Calculated properties

crystal  symmetry  method  result
Ti<sub>16</sub>Ge<sub>8</sub>O<sub>47</sub>Te  P1  HSEsol  computed band gap with SOC 3.27 eV; ρ<sub>calc</sub> 2.66 g cm⁻³; formation energy with respect to competing phases 138 meV atom⁻¹
Fe<sub>7</sub>Co<sub>4</sub>Ga (1-20)  P-1  DFT-r2SCAN  E<sub>vac</sub> − E<sub>F</sub> 4.80 eV
Yb<sub>5</sub>(PO<sub>4</sub>)<sub>3</sub>(OH)  P6<sub>3</sub>  the free ion's multiplets  μ<sub>eff</sub> (free f ion, 300 K) 0.00 μ_B
CsNb<sub>2</sub>O<sub>4</sub>  Pmmn  DFT-r2SCAN  highest magnetic moment on any atom 0.15 μ_B; magnetization 0.00 T; absolute spin polarisation at the Fermi level 88 %
Sc6Ge7Br  Cmcm  r2SCAN+rVV10  enthalpy of formation -0.89 eV atom⁻¹
Ag<sub>2</sub>Si<sub>2</sub>O<sub>5</sub>  I4/mcm  DFT-r2SCAN  ρ<sub>calc</sub> 4.00 g cm⁻³; formation energy with respect to competing phases 56 meV atom⁻¹; atomisation energy per atom 5.26 eV atom⁻¹
MgCdIn<sub>2</sub>I<sub>6</sub> (001)  P2<sub>1</sub>/m  r2SCAN+rVV10  surface energy σ 0.17 J/m²
Fe<sub>5</sub>GeB<sub>2</sub>  I4/mcm  DFT-r2SCAN  mean atomic volume 10.3 A^3/atom
Na<sub>2</sub>Mg<sub>2</sub>NiAl<sub>22</sub>Ti<sub>2</sub>O<sub>41</sub>  C2/m  DFT-r2SCAN  highest magnetic moment on any atom 1.62 μ_B; magnetization 0.00 T; energy of the lowest non-ferromagnetic order relative to the ferromagnetic state -8 meV per magnetic atom
LiFeIr<sub>3</sub>Al (013)  Amm2  DFT-r2SCAN  surface energy σ 2.58 J/m²
RaMgGe  P4/nmm  DFT-r2SCAN  ρ<sub>calc</sub> 5.86 g cm⁻³; formation energy with respect to competing phases -106 meV atom⁻¹; atomisation energy per atom 2.89 eV atom⁻¹; DOS at E<sub>F</sub> 0.08 per eV per atom
Nb2WSi2  P4/mbm  DFT-r2SCAN  net magnetic moment μ 0.00 μB per atom